Calculated properties

When zinc and molybdenum co-doped tetragonal-phase ZrO2 (P42/nmc), at 6.25% and 6.25% of cation sites, respectively (zero stress, one Zr28Zn2Mo2O64 special quasirandom structure (SQS)) is calculated with r2SCAN+rVV10 (remark: not checked against measurements; the tetragonal cell is distorted, and is tetragonal only on average), the minimum pseudocubic lattice parameter is 5.077 Å, the intermediate pseudocubic lattice parameter is 5.096 Å and the longest pseudocubic lattice constant is 5.213 Å. We ran HSE06 hybrid DFT on Re at the In position in cubic In2O3 (at the In site with 6 O neighbors (average distance 2.19 Å), spin moment 1 μB in the +3 charge state and 2 μB in the +2 charge state) (remark: the host also self-traps holes; such energies were too low in their lab check) and found that its vertical emission energy for radiative hole capture at charge state +2 is 0.59 eV. We ran rev-vdW-DF2 on r2SCAN+rVV10 geometries on the reaction Ga-O + HCl → Ga-Cl + H-O of one molecule with one Ga-O bond in amorphous phase of Ga2O3 (one typical bond, r = 1.84 Å, θ(Ga–O–Ga) = 114°/114° to it, nearest neighbors of attacked Ga: 4 O, of leaving O: 3 Ga) (remark: the same calculation in r2SCAN+rVV10 missed its lab check on reaction energies; a learned potential made the glass; other bonds change too; the search is unsure in glasses with a metal; the molecule falls apart with no barrier; the attacked bond doesn't fully break) and found that its ΔE_rxn (vs. free molecule + empty glass, negative = favourable) is 0.95 eV. We ran r2SCAN + T-matrix and Boltzmann transport on Pt at the Ga position in zincblende GaAs (charge state +1, free-carrier scattering neglected) (remark: this method missed its lab check on dopants that give free carriers; the defect's scattering is probably a little low; rough, as its electronic state depends on the k-points; rough, as its distortion may be an artifact of one k-point; sensitive to a small gap between the defect's levels) and found that its defect density required to reduce the lattice thermal conductivity by 10% at room temperature is 1.2e+18 per cm³ and its defect density required to reduce the lattice thermal conductivity by 50% at room temperature is 3.1e+19 per cm³. When Si2H6 adsorbed on bare TiN(111), ending in Ti (coverage 1.08 per nm², intact) is calculated with RPBE (remark: the same calculation in r2SCAN+rVV10 missed its lab check; the slab's magnetism is unchecked; at best metastable, as a reacted form is lower in r2SCAN+rVV10), the energy of adsorption, negative when adsorption is favorable is -1.09 eV. When thermal ALD of Ni on Ni(111) from Ni(iPr-dad)2, then HI, then H2 (doses: 10 Pa for 2 s then 100 Pa for 10 s then 100 Pa for 10 s, with 5 s purges, iPr-dad: 1,4-diisopropyl-1,4-diazabutadiene) is calculated with a mean-field microkinetic model on optB88-vdW//rev-vdW-DF2 (worse than guessing on published processes) (remark: this model missed its lab check; the model has no sink for the precursor's carbon, so any that stays limits growth; self-limited growth), the net Ni GPC at 300 °C is 0.49 atoms/nm². We ran B3LYP-D4/C-PCM with no outer waters on the aqueous [Ba(C2H7O7P2)(H2O)6]⁺ ion (dodecahedral, singlet, ligand bound by 2 phosphoryl O, protonated at alcohol O and phosphoryl O ×3; ligand, in any protonation state: 1-hydroxyethane-1,1-diphosphonate) and found that its maximum harmonic vibrational wavenumber is 3851 1/cm. When interstitial Si in ordered In0.25Al0.75P (No. 215) (chemically ordered alloy, growth conditions giving the lowest formation energy, Δμ(Si) = 0 eV with respect to elemental Si) is calculated with r2SCAN with HSE06 band edges (remark: a lower state may be missing; not checked against measurements), the formation energy in the +2 charge state with the Fermi level at the valence band maximum is 1.46 eV, the formation energy in the +1 charge state with the Fermi level at the valence band maximum is 2.91 eV, the formation energy in the -1 charge state with the Fermi level at the valence band maximum is 6.34 eV, the formation energy in the -2 charge state with the Fermi level at the valence band maximum is 8.73 eV and the energy of defect formation with the Fermi level at the gap centre is 3.86 eV. We ran PBEsol on r2SCAN geometries on Rh on V's site in VN (P-6m2) (remark: not checked against measurements) and found that its solution energy of Rh relative to bulk Rh and bulk V is 4.51 eV. When a Cl atom (bonded to Ta; Cl-Ta 2.43 Å) of intact adsorbed TaCl5 on clean Al(111) surface (at a coverage of 0.91/nm²) is calculated with r2SCAN ΔSCF on r2SCAN+rVV10 geometries (remark: not checked against measurements), the ΔEB(Cl 2p3/2) + Φ(adsorbate-free surface), relative to the average over 5 Cl bonded to Ta in gaseous TaCl5 is -3.75 eV, the initial-state part of the Cl 2p3/2 shift (relative to Cl bonded to Ta in gaseous TaCl5, a mean over 5 such atoms, after adding the adsorbate-free surface's work function) is -1.27 eV and the final-state (screening) part of the Cl 2p3/2 shift (relative to Cl bonded to Ta in gaseous TaCl5, a mean over 5 such atoms, after adding the adsorbate-free surface's work function) is -2.48 eV. We ran r2SCAN on r2SCAN+rVV10 geometries on a surface Zr atom (bonded to 6 O, and to O of the adsorbate; 1.3 Å below the adsorbate-free surface's top heavy atom) beside the adsorbed product of the step O-Hf(NMe2)3* + H2O → O-Hf(NMe2)2(OH)* + HNMe2 (earlier: Hf(NMe2)4 binds at O-H and loses NMe2 as HNMe2) on monoclinic ZrO2(-111) hydroxylated to 4.5 bridged OH groups/nm² (at a coverage of 0.75/nm²) (remark: the product may have lower forms) and found that its ground-state Bader charge of Zr is 2.68 e. We ran a mean-field microkinetic model on r2SCAN+rVV10//rev-vdW-DF2 (worse than guessing on published processes) on thermal ALD of RuSi on Ru/Si-terminated CsCl-type RuSi(110) from Ru(acac)3, then SiH3N(CH3)2 (doses: 10 Pa for 2 s then 100 Pa for 10 s, with 5 s purges, acac: acetylacetonate) (remark: this model missed its lab check; the model has no sink for the precursor's carbon, so any that stays limits growth; saturation is unsure, as dense layers rebuild the surface; no growth of RuSi, with solid C favoured; that may be false, as this functional puts deposition too far uphill) and found that its net Ru GPC at 100 °C is 0.00 atoms/nm² and its net Si GPC at 100 °C is 0.0064 atoms/nm². We ran transition-state theory with Eckart tunneling on PBE0-D3(BJ)//ωB97X-D3(BJ) on the gas-phase abstraction Cu(P(CH3)3)Cp + OH → Cu(P(CH2)(CH3)2)Cp + H2O (remark: not checked against measurements; in ωB97M-V at 300 °C it's limited by collisions, so only an upper bound; overstated, as the saddle lies below the reactants) and found that its decadic logarithm of the reaction rate constant in cm³ per molecule per second at 100 °C in the high-pressure limit is -9.3, its decadic logarithm of the reaction rate constant in cm³ per molecule per second at 200 °C in the high-pressure limit is -9.2, its decadic logarithm of the reaction rate constant in cm³ per molecule per second at 300 °C in the high-pressure limit is -9.2 and its decadic logarithm of the reaction rate constant in cm³ per molecule per second at 400 °C in the high-pressure limit is -9.1. We ran r2SCAN+rVV10 on the etch step (*NH)(*O)Si(OH)2 + H2O(g) → (*NH)Si(OH)3 + *OH (H2O breaking the Si-O back bond, with a neighbouring group of the surface as the proton's relay; once the site has reacted with 1 H2O) on amorphous Si2N2O surface with 1.7 NH2/nm², 3.4 OH/nm² and 3.4 NH/nm² (scission of the 1.66 Å bond at the Si with starting bonds Si-O 1.62, 1.63, 1.66 Å and Si-N 1.71 Å, in-plane cell area 1.18 nm²) (remark: not checked against measurements; its edge-sharing tetrahedra may be unusually reactive; one patch of a glass that a learned potential made; one site of one small amorphous model; the surface is metastable, as it has a lower form) and found that its product energy relative to the separated reactants is 0.31 eV. We ran optB88-vdW on rev-vdW-DF2 geometries on an ordered monolayer of the amine C10H6F17N (R-NH2 → RNH2*, R = 1H,1H,2H,2H-perfluorodecyl) on bare Ti(0001) surface (2.69 molecules per square nanometre, with 1 in the computational cell) (remark: not checked against measurements; r2SCAN+rVV10's magnetism here may be an artefact; without spin, though the layer may be magnetic) and found that its monolayer formation energy per molecule from the uncoated substrate and the vapor (negative values favorable) is -2.35 eV. We ran rev-vdW-DF2 on a bilayer of boron phosphide on WSSe (S-W-Se from the bottom) in AbA Bc stacking (stacking listed bottom to top, anions in uppercase, layers strained to a common in-plane lattice constant) (remark: not checked against measurements) and found that its electrostatic potential step Δφ across the slab (vacuum above minus below) is 802.7 mV, its frequency of the shearing vibration between rigid layers is 30.3 1/cm and its rigid-layer LBM frequency is 56.7 1/cm.